Within r2SCAN on r2SCAN+rVV10 geometries, a Zn atom (in C2H5Zn; bonded to C, and to 3 Mo of the surface) of reacted ZnEt2 (split into C2H5Zn (on Mo) and C2H5 (on Mo)) on Mo(110) with half a monolayer of O adsorbed at three-fold hollows in a (2×1) pattern (coverage 0.89 per nm²) (remark: other products may be lower) is found to have a Q_Bader of Zn (ground state) of 0.43 e, a net Bader charge of the core-ionized zinc atom, core-hole charge included of 0.66 e and a change in adsorbate Bader electron population from the ground state to the core-hole state (overestimates electron transfer) of 0.81.

Within r2SCAN on r2SCAN+rVV10 geometries, a surface Zn atom (bonded to 4 O; 2.6 Å below the surface's top heavy atom; one of 8 alike) of hydroxylated wurtzite ZnO(10-10), with 3.0 terminal OH, 3.0 bridging OH and 3.0 H2O per nm² is found to have a Q_Bader of Zn (ground state) of 1.27 e and a net Bader charge of the core-ionized zinc atom, core-hole charge included of 1.87 e.

Within DFT-r2SCAN, Zn on Al's site in TiAl3 [I4/mmm] (the lowest of the inequivalent sites) is found to have a q_Bader(Zn) of -0.95 e, a μ(Zn) of 0.0 Bohr magnetons, a defect relaxation volume of -1.1 Å³, a closest Zn-Al contact of 2.67 Å and a closest Zn-Ti contact of 2.89 Å.

Within r2SCAN on r2SCAN+rVV10 geometries, a Zn atom (in CH3Zn; bonded to C, and to 3 Ru of the surface) of reacted ZnMe2 (split into CH3Zn (on Ru) and CH3 (on Ru)) on clean Ru(0001) (coverage 0.99 per nm²) (remark: other products may be lower) is found to have a Q_Bader of Zn (ground state) of 0.50 e, a net Bader charge of the core-ionized zinc atom, core-hole charge included of 0.77 e and a change in adsorbate Bader electron population from the ground state to the core-hole state (overestimates electron transfer) of 0.77.

A Zn_i center in germanium (at the measured lattice, charge +2, atom: Zn with 10 Ge at 2.56 to 2.88 Å, part of the defect) was studied in DFT-r2SCAN, where its QTAIM atomic charge of Zn in the ground state equals 0.58 e.

an isolated Zn adatom on free-standing graphene containing a Stone-Wales defect (where it lands) was studied in r2SCAN+rVV10, where its QTAIM charge of Zn equals 0.03 e, its Hirshfeld moment on Zn equals 0.00 Bohr magnetons, its spin moment of the whole cell (N↑ − N↓) equals 0 Bohr magnetons and its shortest zinc–carbon distance equals 3.39 Å.

A nearest-neighbor O_N–Zn_Ga pair in gallium nitride (charge 0, atom: Zn with 3 N at 1.98 Å and 1 O at 2.19 Å, part of the defect) was studied in DFT-r2SCAN, where its QTAIM atomic charge of Zn in the ground state equals 1.11 e.

Within r2SCAN on r2SCAN+rVV10 geometries, a surface Zn atom (bonded to H and 3 O; 1.1 Å below the adsorbate-free surface's top heavy atom) beside intact adsorbed SiH2I2 on InGaZnO4 (amorphous, bare surface) (coverage 0.86 per nm²) (remark: one small patch, and a learned potential made the glass; at best metastable, as a reacted form is lower) is found to have a Q_Bader of Zn (ground state) of 1.22 e and a net Bader charge of the core-ionized zinc atom, core-hole charge included of 1.77 e.

Zn on In's site at the I1 stacking fault on (0001) in indium nitride [P6_3mc] (charge -1) was studied in DFT-r2SCAN, where its zinc Bader net charge at the nearest site to the fault plane equals 1.12 e, its distance between zinc and its closest atom, for Zn on the site nearest the fault plane equals 2.077 Å, its Bader charge on Zn in the bulk-like region far from the fault equals 1.12 e and its dNN(Zn) far from the fault equals 2.077 Å.

Within r2SCAN+rVV10, Zn/h-BN free-standing monolayer with a pentagon-heptagon grain boundary, tilt angle 21.8°, homoelemental N-N bonds (one Zn atom) (where it lands from above) is found to have a QTAIM charge of Zn of 0.04 e, a Hirshfeld moment on Zn of 0.00 Bohr magnetons, a spin moment of the whole cell (N↑ − N↓) of 0 Bohr magnetons, a shortest zinc–nitrogen distance of 3.34 Å and a shortest zinc–boron distance of 3.38 Å.

Within DFT-r2SCAN, Zn migration by the interstitial mechanism in WN [Pm-3m] is found to have a Q_Bader(Zn), lowest-energy state of 1.22 e, a magnetic moment of Zn in the lowest-energy state of 0.0 Bohr magnetons, a relaxation volume Ω_rel of the lowest-energy state of 7.8 Å³ and a closest Zn-N contact in the lowest-energy structure of 2.08 Å.

Within DFT-r2SCAN, Zn migration by the vacancy mechanism in HfN [Fm-3m] (on Hf's site, paired with a vacancy of Hf) is found to have a net Bader charge of the Zn atom in the transition state of 0.99 e, a local magnetic moment on Zn in the transition state of 0.0 Bohr magnetons, a V_rel (saddle point) of 3.0 Å³ and a minimum Zn-N distance at the transition state of 2.01 Å.

single Zn adatom on a free-standing pristine 1T-ZrS2 monolayer (where it lands) was studied in r2SCAN+rVV10, where its QTAIM charge of Zn equals 0.95 e and its shortest zinc–sulfur distance equals 2.23 Å.

Within r2SCAN on r2SCAN+rVV10 geometries, a Zn atom (bonded to 2 C, and to 2 Al of the surface) of intact adsorbed ZnEt2 on clean Al(111) (coverage 0.91 per nm²) (remark: at best metastable, as a reacted form is lower) is found to have a Q_Bader of Zn (ground state) of 0.18 e, a net Bader charge of the core-ionized zinc atom, core-hole charge included of 0.27 e and a change in adsorbate Bader electron population from the ground state to the core-hole state (overestimates electron transfer) of 0.98.